DFT results

With r2SCAN+rVV10, we obtain for orthorhombic CoEr6Te2 (space group #38) a crystal density of 9.62 g/cm^3, an energy relative to competing phases of 16 meV atom⁻¹ and a D(EF) of 0.86 per eV per atom.

Calculations on orthorhombic Ga3Ir2La3 (space group #63) with r²SCAN yield a crystal density of 9.10 g/cm^3, an energy relative to competing phases of 35 meV atom⁻¹, an E_coh of 5.12 eV per atom and a D(EF) of 0.72 per eV per atom.